| crystal | symmetry | case | functional | remark | result |
|---|---|---|---|---|---|
| In4As2PSb | I-4 | - | SCAN | doubtful: it includes the strain energy of another functional's geometry | E_f -0.28 eV per atom |
| PdScMg2 | F-43m | - | AM05+SOC | - | near-Fermi-level density of states (DOS, window half-width ≈ 0.2 eV) 0.857 states/eV per atom; avg. Fermi velocity vF 3.481 10⁵ m/s |
| Si2GeO6 | Cc | - | r2SCAN+D3(BJ)-ATM | - | mean high-frequency relative permittivity 2.536; direction-averaged n(0) 1.592 |
| Pt2LaSrAs2 | P-3m1 | - | PET-OMat-S (machine-learned potential) | - | E_f -1.17 eV per atom |
| SnCuScS3 | Cmc2_1 | - | r2SCAN+rVV10 | - | conduction-band effective mass 0.75 m_0 |
| LaSc5Al4 | P4/mmm | - | PET-OMat-S (machine-learned potential) | - | E_f -0.35 eV per atom |
| Ag2CuSi | P4/mmm | - | GGA-PBEsol | - | near-Fermi-level density of states (DOS, window half-width ≈ 0.2 eV) 0.315 states/eV per atom; avg. Fermi velocity vF 9.317 10⁵ m/s; isotropically averaged Drude plasma energy 7.698 eV; in-plane Drude plasma frequency 7.943 eV; unscreened plasma frequency along c 7.184 eV; ρ × λ (directional average) 8.964 10⁻¹⁶ Ω m² |
| MoOCl4 (molybdenum(VI) tetrachloride oxide) | I4 | - | vdW-DF3-opt2 | - | V/N 22.6 Å^3/atom |
| Li2GeI4 | C2/m | lattice fixed to that of Li2SnI4 | HSE06 | - | calculated minimum direct band gap 3.354 eV |
| Ag2AuSc | I4/mmm | - | LDA | doubtful: it includes the strain energy of another functional's geometry | E_f -0.44 eV per atom |
| GaY2 | I4/mmm | - | GGA-PBEsol | - | lowest zone-center optical phonon frequency (negative if imaginary) 100.6 cm^-1 |
| LaMg2Cu2 | I4/mmm | - | GGA-PBEsol | - | E_f -0.11 eV per atom |
| Zn4Mg2S5Se | P3m1 | - | MACE-MPA-0 (machine-learned potential) | - | elastic stiffness coefficient c44 21.41 GPa; Hill-averaged Poisson ratio 0.318; longitudinal wave velocity of the polycrystalline aggregate 5.241 km s⁻¹; aggregate shear-wave velocity VS 2.710 km s⁻¹; Debye temperature ΘD from the average sound velocity 323.4 K |
| Cu2ZnMg3Sr6 | Cmmm | - | HSE06 | - | longitudinal wave velocity of the polycrystalline aggregate 3.368 km s⁻¹; aggregate shear-wave velocity VS 1.874 km s⁻¹; Debye temperature ΘD from the average sound velocity 194.3 K |
| Sn2ZnBeAs4 | I-42m | - | r²SCAN | - | lowest zone-center optical phonon frequency (negative if imaginary) 74.86 cm^-1 |
| SnPdSc | F-43m | lattice fixed to that of ScNiSn | r²SCAN | - | ⟨dNN⟩ 2.656 Å; mean distance d_avg of the 8 nearest atoms from the Pd site 2.656 Å |
| Pd5AuAs | P4/mmm | - | SevenNet-0 (machine-learned potential) | - | V/N 16.5 Å^3/atom |
| BeMgGe2As4 | I-4 | - | PET-OMAD-S (machine-learned potential) | - | E_f -0.16 eV per atom |
| AcCsSeTe | R3m | - | r2SCAN+D3(BJ) | - | hole effective mass mh* harmonically averaged over directions 0.624 m_0 |
| CoMnZrGe | F-43m | - | r2SCAN+rVV10 | - | calculated minimum direct band gap 0.506 eV |
| InV2 | I4/mmm | - | GGA-PBEsol | without LO-TO splitting | highest phonon wavenumber at q = 0 (without LO–TO splitting) 298 cm^-1 |
| SnGe5 | P3m1 | at a pressure of 3 GPa | LDA | - | lowest zone-center optical phonon frequency (negative if imaginary) 46.42 cm^-1 |
| Pb2CdSeTe2 | I-4m2 | lattice fixed to that of CdHg2SeTe2 | PET-OMAD-S (machine-learned potential) | - | lowest zone-center optical phonon frequency (negative if imaginary) -63.36 cm^-1 |
| NaNCO | R-3 | - | GGA-PBEsol | - | V/N 18.1 Å^3/atom |
| AlCuAg2 | P2/m | - | BEEF-vdW | - | E_f 0.01 eV per atom |
| Al3Ni2Mo | P4/mmm | - | r2SCAN+rVV10 | - | near-Fermi-level density of states (DOS, window half-width ≈ 0.2 eV) 0.373 states/eV per atom |
| GaAuSrBa | R3m | lattice fixed to that of BaSrIrGa | HSE06 | - | calculated band gap Eg 0.00 eV |
| Ru3MoSi4 | R3 | - | GGA-PBEsol | - | near-Fermi-level density of states (DOS, window half-width ≈ 0.2 eV) 0.617 states/eV per atom; VRH shear modulus G 104.0 GPa; Young's modulus (Voigt–Reuss–Hill average) 271.5 GPa; elastic stiffness coefficient c11 396.7 GPa; elastic stiffness coefficient c12 156.4 GPa; elastic stiffness coefficient c13 137.5 GPa |
| AlGaB2N4 | R3m | at a pressure of 10 GPa | DD-r2SCANH | - | calculated band gap Eg 4.65 eV |
| Ru2LaAsP | I4mm | - | GGA-PBEsol | - | lowest zone-center optical phonon frequency (negative if imaginary) 100.3 cm^-1; phonon-induced electrical resistivity parallel to the basal plane at 300 K 119.6 micro-ohm cm; phonon-induced electrical resistivity in the c direction at 300 K 26.91 micro-ohm cm; λe-ph 1.176; electronic MFP λe (T = 300 K) 3.018 nm |
| Zn4RbP3 | R-3m | - | TASK | - | calculated minimum direct band gap 1.438 eV |
| AuIn3As2Te2 | P-4m2 | at 8 GPa | GGA-PBEsol | - | lowest zone-center optical phonon frequency (negative if imaginary) -27.26 cm^-1 |